DFT results

Task: estimate the r2SCAN+SOC result for Ba2O17P6 in P21, #4.
Answer: spin splitting ΔEVB 0.00 meV and energy separation of the spin-split conduction bands 0.00 meV

Task: estimate the r2SCAN+SOC result for F6HHgK in P-1, #2.
Answer: spin splitting ΔEVB 0.00 meV, valence-band spin-splitting constant 0.00 eV Å, energy separation of the spin-split conduction bands 0.00 meV and conduction-band spin-splitting constant α 0.00 eV Å

Task: estimate the r2SCAN+SOC result for K6Po2Se in Immm, #71.
Answer: spin splitting ΔEVB 0.00 meV, valence-band spin-splitting constant 0.00 eV Å, energy separation of the spin-split conduction bands 0.00 meV and conduction-band spin-splitting constant α 0.00 eV Å

Task: estimate the r2SCAN+SOC result for CuAu-I AlAs2In.
Answer: spin splitting ΔEVB 0.00 meV and energy separation of the spin-split conduction bands 0.00 meV